Simulation summary

Task: estimate the r2SCAN+rVV10 result for initially bare rutile TiO2(110), after adsorbing 1.7 HF per nm² (1.15 nm² cell) (remark: a rebuilt layer, which a real surface needn't reach; from a provisional projection; sensitive to the slab's thickness).
Answer: average F–Ti ICOHP of added F bonded to 2 Ti -3.18 eV and mean F-Ti bond order (ICOBI) for added F bonded to 2 Ti 0.37

Task: estimate the r2SCAN+rVV10 result for initially bare TiN(100), after adsorbing 5.6 F per nm² (0.71 nm² cell) (remark: from a provisional projection).
Answer: average F–Ti ICOHP of added F bonded to 1 Ti -6.33 eV and mean F-Ti bond order (ICOBI) for added F bonded to 1 Ti 0.91